α-cristobalite SiO2(101) slab bearing 4.9 single silanols (≡Si-OH) per square nanometer of surface, band of the bend of CH bonded to two C and Hf (mixed with the bend of OH bonded to Si; skeletal bend at CH bonded to two C and Hf; the 5th highest in wavenumber of 5 such; 9 modes per cell) at the reacting site after the step O-Hf(C5H5)2Cl* + H2O → O-Hf(C5H5)2(OH)* + HCl (earlier: HfCp2Cl2 binds at O-H and loses Cl as HCl), in-plane cell area of 1.6 nm²; r²SCAN+rVV10 (remark: the product may have lower forms); contrib. of named motion to band: 68 %